Computed values

Crystal & Space group & System & Functional & Remark & Result \\
\hline
a C dangling bond (backed by three Si) with added O near the interface of SiO2 on the polar faces of 4H-SiC & - & 1.0 Å into the 4H-SiC from interface 2, the C face, (000-1), of 4H-SiC against SiO2 & TASK & one site in one model; a lower structure may be missing; the passivant also bonds to other atoms; the same calculation in HSE06 missed its lab check & transition level above valence band of 4H-SiC (0/-1) 1.37 eV \\
reaction intermediate for cleavage of the Ga–N bond in GaF$_{2}$(H$_{2}$O)-NHGa(OH)$_{2}$(H$_{2}$O) (GaN cluster model) by HF in aqueous solution & - & 3 further explicit waters, etchant at 1 mol/L, a path on which the metal first binds the new group; at this point: with the bond whole and a new group other than water on the metal & B3LYP-D4/C-PCM & - & Ga-N distance (bond to the leaving group) 1.971 Å \\
MFM capacitor at V = 0 (film: Pca21 Hf$_{0.5}$Zr$_{0.5}$O$_{2}$ (001), both electrodes: TiN (111) with Ti termination) & - & abrupt-interface monodomain model, ordered alloy 8 cation planes thick, TiN (rock salt) epitaxially strained to the film, P vs. cubic fluorite, added N coverage of 1/2 per outermost cation at the upper interface, P toward the lower interface & LDA on r2SCAN+rVV10 geometries & not checked against measurements; the film became distorted at an interface & out-of-plane electric field in the film (negative if it opposes the polarization) -4.3 MV/cm \\
wurtzite ZnO with Zr on 2.08% of the cation sites and compensating vacancies on 2.08% of the cation sites & - & stress-free, one quasi-random Zn46ZrO48 cell & HSE06 on r2SCAN+rVV10 geometries & this method missed its lab check & theoretical band gap (counting any defect levels) 2.4 eV \\
CH$_{3}$N(CH$_{2}$)CH$_{2}$* → CH$_{2}$N(CH$_{2}$)CH$_{2}$* + H* step on a η2-CuAl(001) slab with Al/Cu termination, Miller indices referred to axes b < c < a & - & - & rev-vdW-DF2 & not checked against measurements & reaction energy (each species adsorbed separately) 0.71 eV \\
unsupported 6-cation-layer ZrO$_{2}$ ($\bar{1}$11) slab cleaved from the monoclinic P21/c phase & - & bare slab, 1 Mg_Zr + 1 V_O per 44 Å² cell, Mg in the topmost cation layer & r2SCAN+rVV10 & not checked against measurements & solution energy (taking up rock-salt MgO and giving off monoclinic ZrO2) 0.391 eV per Mg; change on doping in the vacuum-level step (face near the dopants minus far face) -0.24 eV \\
amorphous Ga-Zn oxide (Ga:Zn = 1:2) & - & Ga atom (neighbours O at 1.82, 1.82 and 1.88 Å; H at 1.58 Å; nearest metal Zn at 3.07 Å; 1.58 Å from the defect) at an O vacancy holding one H (charge 0; as H on metal; the missing O was bonded to 2 Ga and 1 Zn; nearest metals Ga at 1.7 Å, Ga at 2.0 Å, Zn at 2.1 Å, Zn at 2.5 Å and Zn at 3.4 Å) & HSE06 on r2SCAN geometries & not checked against measurements; a learned potential made the glass; this method's Ga and In couplings were 30 to 70% too small in two measured radicals; the isotropic part lacks core polarization; this form is never the stable one in HSE06 & isotropic ⁶⁹Ga hyperfine coupling 297 MHz; principal ⁶⁹Ga hyperfine value (smallest in size) 281 MHz; principal ⁶⁹Ga hyperfine value (middle in size) 282 MHz; principal ⁶⁹Ga hyperfine value (largest in size) 327 MHz \\
a single P adatom on Al(100) & - & - & r2SCAN+rVV10 & - & distance to the nearest Al atom (at the easiest hop's saddle) 2.29 Å; height above the clean surface's outermost atom (at the easiest hop's saddle) 1.68 Å; magnitude of its Hirshfeld spin moment (at the easiest hop's saddle) 0.00 μB \\
Al(EtCp) adsorbed on Al-terminated NiAl(100) & - & - & detailed balance with unit sticking on RPBE//rev-vdW-DF2 & the same calculation in rev-vdW-DF2 missed its lab check on binding energies; an adsorbate's ring lies on the surface, and has nearly left its metal & log10 of the desorption rate constant in s⁻¹ (200 °C) 7.4; log10 of the desorption rate constant in s⁻¹ (300 °C) 9.5; log10 of the desorption rate constant in s⁻¹ (400 °C) 11.0 \\
reaction Ru(CH2CHCHCH2)(PhEt)* + O* → Ru(CH2CHCHCH2)* + cyclo[C(CH2CH3)(O)CHCHCHCHCH]* on Ru(0001) precovered with 7.5 O per nm² & - & 1.59 nm² cell, PhEt: ethylbenzene & harmonic transition-state theory on rev-vdW-DF2 & this method missed its lab check on clean surfaces' barriers; an adsorbate's ring lies on the surface, and has nearly left its metal; an adsorbed state may be short-lived; the barrier may be far too high, as the path may not begin at the reactant's lowest pose; the barrier may be too low, as DFT didn't follow the whole path; DFT didn't follow the whole path; may be too fast, as any rise to the separated fragments isn't counted & log10 of the forward rate constant in s⁻¹ (200 °C, per site at unit coverages) -4.6; log10 of the forward rate constant in s⁻¹ (300 °C, per site at unit coverages) -1.5; log10 of the forward rate constant in s⁻¹ (400 °C, per site at unit coverages) 0.6 \\
Mo(CH$_{2}$CHCHCH$_{2}$)(CH$_{2}$CHCCH$_{2}$)(ads) → Mo(CH$_{2}$CHCHCH$_{2}$)(ads) + CH$_{2}$CHCCH$_{2}$(ads) on Mo(110) & - & - & harmonic transition-state theory on r2SCAN+rVV10//rev-vdW-DF2 & the same calculation in rev-vdW-DF2 missed its lab check on barriers & log10 of the forward rate constant in s⁻¹ (200 °C) 4.4; log10 of the forward rate constant in s⁻¹ (300 °C) 6.0; log10 of the forward rate constant in s⁻¹ (400 °C) 7.2; log10 of the backward rate constant in s⁻¹ (300 °C, per site at unit coverages) 2.4 \\
Ge & Fd$\bar{3}$m, #227 & interstitial Co at the 30° Shockley partial, Burgers vector 1/6⟨112⟩, line along ⟨110⟩, glide plane (111), core structure: glide set, with its core atoms paired along the line, one defect per 16.1 Å of line & r2SCAN meta-GGA & - & distance from Co to its nearest atom (in the bulk, charge +1) 2.52 Å; Löwdin charge of Co (in the bulk, charge +1) 0.80 e; Hirshfeld moment of Co (in the bulk, charge +1) 1.75 μB \\